compound, symmetry, theory, electronic density of states near the Fermi level (within about 0.4 eV) [states/eV per atom]
Ir2PdPtO8, Immm, DFT-LDA, 0.620